First-principles data

PdFeTe$_2$ (space group P$\bar{3}$m1) by PBEsol → lowest optical phonon frequency at Γ (imaginary shown as negative) 75.30 cm^-1
Co$_2$Pt$_2$NiAl (space group P4mm), (110) surface, thickness t = 5.7 Å by r2SCAN → computed energy band gap 0.00 eV
SnSi$_7$Ge$_8$ (space group P$\bar{4}$m2), lead at the silicon position (site 3 of 4), on 1 of 14 sublattice sites by r2SCAN+rVV10 → ΔE$_{sub}$ 0.89 eV
CrB-type ZrSi, (100) surface, thickness t = 11.2 Å by BLYP → near-Fermi-level density of states (DOS, window half-width ≈ 0.2 eV) 0.686 states/eV per atom
LuCuSi (space group P6$_3$/mmc) by N12 → near-Fermi-level density of states (DOS, window half-width ≈ 0.2 eV) 0.352 states/eV per atom
PbZrO$_3$ (space group P2$_1$/c), fluorine at the oxygen position (next to 3 Zr), on 1 of 24 sublattice sites by r2SCAN+rVV10 → computed largest gap near E$_F$ 3.089 eV, computed energy separation between the highest filled and lowest empty states 0.000 eV
HfBiTe (space group R$\bar{3}$m), two-dimensional (2D) nanosheet, 4 monolayers by r2SCAN → near-Fermi-level density of states (DOS, window half-width ≈ 0.2 eV) 0.414 states/eV per atom
GaAl5P6 (space group P31m), neutral P vacancy (site 1 of 3), 36-atom cell, from the pure elements by PBEsol (remark: doubtful) → defect formation enthalpy ΔH$_f$ 3.67 eV